Calculations on HfZrSr2O6 in Amm2 with DFT (PBEsol) yield a mean electron effective mass of 0.66 m_e.